{"compound": "amorphous HfO2 with 6.7 OH/nm²", "system": "full inhibitor layer of CF3C2H4SH (bound by CF3C2H4SH + OH* → C3H4SF3* + H2O), surface cell area 1.19 nm², 3.3 molecules nm⁻²", "method": "r2SCAN+rVV10", "remark": "one patch of a glass that a learned potential made", "energy of the highest occupied electronic state of the slab with respect to the vacuum level [eV]": -6.46, "slab CBM position on the absolute (vacuum) energy scale [eV]": -2.59}
{"compound": "clean TiN (100) facet", "system": "reaction [C4H7O2]* + Ru(tmm)(CO)3 → [C4H7O2]Ru(tmm)(CO)2* + CO (Ru(tmm)(CO)3 = tricarbonyl(trimethylenemethane)ruthenium) at a full inhibitor layer of butanoic acid (bound by nPrCOOH → C4H7O2* + ½ H2; 5.6 per nm²), less one molecule per cell,, 1.78 nm² slab cell, gas phase at 10 Pa", "method": "transition-state theory on r2SCAN+rVV10", "remark": "not checked against measurements; from a constrained structure, not a true saddle; its electronic state is in doubt; the final products' energy is unknown; with estimated vibrations", "common logarithm of the net per-site reaction rate in s⁻¹ at 150 °C, competition from other reactions ignored": -50.9, "common logarithm of the net per-site reaction rate in s⁻¹ at 250 °C, competition from other reactions ignored": -41.6, "common logarithm of the net per-site reaction rate in s⁻¹ at 350 °C, competition from other reactions ignored": -35.3}
{"compound": "clean W(110)", "system": "dimethylbis(methylcyclopentadienyl)hafnium adsorbed on a full inhibitor layer of bis(dimethylamino)dimethylsilane (bound by SiMe2(NMe2)2 → SiC4H12N* + C2H6N*; 1.3 per nm²), slab cell with a surface area of 1.48 nm²", "method": "transition-state theory on optB88-vdW//r2SCAN+rVV10", "remark": "not checked against measurements; with estimated vibrations", "molecular desorption activation energy from the local Arrhenius slope at 250 °C [eV]": 0.72, "lg(k_des/s⁻¹), molecular desorption, T = 150 °C": 9.7, "lg(k_des/s⁻¹), molecular desorption, T = 250 °C": 11.4, "lg(k_des/s⁻¹), molecular desorption, T = 350 °C": 12.5}
{"compound": "methyl-terminated amorphous SiO2 with residual OH (2.8 Si-CH3 and 1.4 OH per nm²), a model of SiOCH", "system": "Si(NCO)4 adsorbed on a full inhibitor layer of (dimethylamino)trimethylsilane (bound by SiMe3(NMe2) + H* → SiC3H9* + C2H7N; 0.7 per nm²), slab cell with a surface area of 1.45 nm²", "method": "transition-state theory on optB88-vdW//r2SCAN+rVV10", "remark": "not checked against measurements; one patch of a glass that a learned potential made; the slab may have a lower form; with estimated vibrations", "molecular desorption activation energy from the local Arrhenius slope at 250 °C [eV]": 0.85, "lg(k_des/s⁻¹), molecular desorption, T = 150 °C": 7.6, "lg(k_des/s⁻¹), molecular desorption, T = 250 °C": 9.5, "lg(k_des/s⁻¹), molecular desorption, T = 350 °C": 10.9}